r²SCAN on HSE06 geometries run on wurtzite GaN (P63mc), B on Ga's site next to Ca on Ga's site, charge 0, spin 1/2, about Cs symmetry, nucleus: Ga with 4 N at 1.88 to 1.96 Å, 1.96 Å from the atom with the most spin, mean of 2 alike finished: ⁶⁹Ga nuclear quadrupole coupling eQV_zz/h = 18.0 MHz, local spin population from Voronoi analysis = -0.006 electrons